Task: estimate the rev-vdW-DF2//r2SCAN+rVV10 result for N adsorbed on clean Ru(0001), coverage 5.3 nm⁻² (0.76 nm² cell) (remark: r2SCAN+rVV10 missed its lab check on level shifts).
Answer: φ 5.64 eV and work function change upon surface modification 0.41 eV

Task: estimate the rev-vdW-DF2 result for TaSi₂(10-12)-Si surface carrying an atomic Ta adlayer (1.53 nm² cell).
Answer: WF at 0.7 per nm² 4.57 eV and mean net charge per adsorbate from Bader analysis, coverage 0.7 per nm² 0.60 e

Task: estimate the r2SCAN+rVV10 result for pseudomorphic Mg on Ta(100) (3 monolayers).
Answer: work function (WF) 3.67 eV, d_min between first-ML atoms and substrate Ta 2.99 angstrom and layer-resolved Hirshfeld spin moment per atom of the top layer, absolute value 0.00 Bohr magnetons

Task: estimate the RPBE on rescaled r2SCAN geometries result for an isolated 1.13 nm thick (110) slab of CoSi₂ (space group No. 225) (6 atomic layers, with 5 O atoms/nm² adsorbed in an ordered layer on the top face) (remark: this method missed its lab check on elements' work functions).
Answer: mean work function φ (upper and lower surfaces) 5.02 eV

Q: What does rev-vdW-DF2 give for an adlayer of Cp on Si-terminated ZrSi2(021) (axes c < a < b) (1.53 nm² cell)?
A: The WF at 0.7 per nm² is 4.60 eV, the mean net charge per adsorbate from Bader analysis, coverage 0.7 per nm² is -0.63 e, the WF at 1.3 per nm² is 4.33 eV, the mean net charge per adsorbate from Bader analysis, coverage 1.3 per nm² is -0.65 e, the WF at 2.0 per nm² is 4.11 eV and the mean net charge per adsorbate from Bader analysis, coverage 2.0 per nm² is -0.64 e.

Task: estimate the r2SCAN+rVV10 result for pseudomorphic Ta/Hf(0001) (3 monolayers) (remark: the slab's magnetism may be an artefact).
Answer: work function (WF) 4.50 eV, d_min between first-ML atoms and substrate Hf 2.97 angstrom, layer-resolved Hirshfeld spin moment per atom of the top layer, absolute value 0.66 Bohr magnetons and ε_d − E_F (top layer) 1.21 eV

Task: estimate the r²SCAN result for an isolated 0.45 nm thick (110) slab of Mo (space group No. 229) (2 atomic layers) (remark: this method missed its lab check on elements' work functions).
Answer: WF 4.46 eV

Task: estimate the RPBE//r2SCAN+rVV10 result for initially bare RuAl(110), after adsorbing 8.0 Br per nm² (1.00 nm² cell) (remark: r2SCAN+rVV10 missed its lab check on level shifts; r2SCAN+rVV10's magnetism here may be an artefact).
Answer: φ 4.38 eV and work function change upon surface modification -0.20 eV

Q: What does RPBE on rescaled r2SCAN geometries give for an isolated 0.5 nm thick (001) slab of TiSi (space group No. 62) (8 atomic layers, both faces Si/Ti-terminated and cut 1.13 Å above the next Si/Ti layer) (remark: this method missed its lab check on elements' work functions)?
A: The WF is 3.95 eV.

Q: What does rev-vdW-DF2 give for an adlayer of CH₃O on silicon-terminated RhSi (011) of MnP prototype (lattice constants b < a < c) (1.58 nm² cell) (remark: the surface itself rearranges)?
A: The WF at 10.1 per nm² is 3.32 eV and the mean net charge per adsorbate from Bader analysis, coverage 10.1 per nm² is -0.79 e.

Q: What does PBEsol on rescaled r2SCAN geometries give for a free-standing [100] NW (diameter 0.86 nm) of NiSi₂ (space group No. 225) (24 atoms per repeat, as Ni8Si16) (remark: this method missed its lab check on elements' work functions; run without spin, though it may be magnetic)?
A: The WF is 4.86 eV.

Q: What does RPBE on rescaled r2SCAN geometries give for a free-standing 1.69 nm diameter [110] nanowire of Ir (space group Fm-3m) (43 atoms per repeat) (remark: this method missed its lab check on elements' work functions)?
A: The WF is 5.17 eV.

Task: estimate the r2SCAN+rVV10 result for a pseudomorphic Zr film on TiN(111), with the next N layer fully replaced by O (1 monolayer) (remark: an idealized termination).
Answer: work function (WF) 4.22 eV, d_min between first-ML atoms and substrate O 2.34 angstrom, net Bader charge per atom of the first layer 0.68 e, layer-resolved Hirshfeld spin moment per atom of the top layer, absolute value 0.89 Bohr magnetons and ε_d − E_F (top layer) 1.44 eV

Task: estimate the rev-vdW-DF2 result for an adlayer of NiCp on Ni/Si-terminated NiSi(111) (1.54 nm² cell).
Answer: WF at 0.6 per nm² 4.48 eV, mean net charge per adsorbate from Bader analysis, coverage 0.6 per nm² -0.24 e, WF at 1.3 per nm² 4.22 eV, mean net charge per adsorbate from Bader analysis, coverage 1.3 per nm² -0.27 e, WF at 1.9 per nm² 4.12 eV and mean net charge per adsorbate from Bader analysis, coverage 1.9 per nm² -0.30 e

Task: estimate the RPBE on rescaled r2SCAN geometries result for a free-standing [100] NW (diameter 2.14 nm) of NiAl (space group No. 221) (88 atoms per repeat, as Al44Ni44) (remark: this method missed its lab check on elements' work functions).
Answer: WF 4.36 eV

Q: What does r2SCAN+rVV10 give for pseudomorphic Nb on bare WC(0001), ending in W (1 monolayer)?
A: The work function (WF) is 4.78 eV, the d_min between first-ML atoms and substrate W is 2.76 angstrom, the net Bader charge per atom of the first layer is 0.16 e, the layer-resolved Hirshfeld spin moment per atom of the top layer, absolute value is 0.00 Bohr magnetons and the ε_d − E_F (top layer) is 0.77 eV.

Task: estimate the r²SCAN result for a free-standing 1.83 nm thick (110) film of Al (space group Fm-3m) (13 atomic layers) (remark: this method missed its lab check on elements' work functions).
Answer: WF 4.11 eV

Q: What does RPBE on rescaled r2SCAN geometries give for an isolated 0.49 nm thick (11-20) slab of MoP (space group No. 187) (3 atomic layers) (remark: this method missed its lab check on elements' work functions)?
A: The WF is 4.61 eV.

Q: What does rev-vdW-DF2 give for an adlayer of CN on W(110) (1.14 nm² cell)?
A: The WF at 3.5 per nm² is 5.08 eV, the mean net charge per adsorbate from Bader analysis, coverage 3.5 per nm² is -1.46 e, the WF at 4.4 per nm² is 5.12 eV, the mean net charge per adsorbate from Bader analysis, coverage 4.4 per nm² is -1.41 e, the WF at 5.3 per nm² is 5.16 eV and the mean net charge per adsorbate from Bader analysis, coverage 5.3 per nm² is -1.38 e.

Q: What does r2SCAN+rVV10 give for H adsorbed on clean Ni(110), coverage 11.8 nm⁻² (0.68 nm² cell) (remark: its electronic state is in doubt; this method missed its lab check on level shifts)?
A: The φ is 4.55 eV and the work function change upon surface modification is 0.24 eV.

Task: estimate the rev-vdW-DF2 result for CH₂CHCH₂ adsorbed on Pt(111) (1.29 nm² cell).
Answer: WF at 3.1 per nm² 4.28 eV, mean net charge per adsorbate from Bader analysis, coverage 3.1 per nm² -0.04 e, WF at 3.9 per nm² 4.20 eV, mean net charge per adsorbate from Bader analysis, coverage 3.9 per nm² -0.08 e, WF at 4.7 per nm² 4.01 eV and mean net charge per adsorbate from Bader analysis, coverage 4.7 per nm² -0.09 e

Q: What does PBEsol on rescaled r2SCAN geometries give for an isolated 0.42 nm thick (0001) slab of VSi₂ (space group No. 180) (2 atomic layers) (remark: this method missed its lab check on elements' work functions)?
A: The WF is 4.35 eV.

Q: What does rev-vdW-DF2 give for C-covered RhAl(110) surface with Al/Rh termination (atomic C adlayer) (1.01 nm² cell) (remark: the surface itself rearranges; at best metastable in rev-vdW-DF2)?
A: The WF at 7.9 per nm² is 5.12 eV, the mean net charge per adsorbate from Bader analysis, coverage 7.9 per nm² is -1.36 e, the WF at 10.9 per nm² is 4.58 eV, the mean net charge per adsorbate from Bader analysis, coverage 10.9 per nm² is -1.46 e, the WF at 11.9 per nm² is 4.40 eV and the mean net charge per adsorbate from Bader analysis, coverage 11.9 per nm² is -1.41 e.

Task: estimate the r2SCAN+rVV10 result for one Cs atom on free-standing graphene with a divacancy whose 4 rim atoms are replaced by N (where it lands, in a periodic sheet of 70 atoms).
Answer: work function on the side with the atom 3.20 eV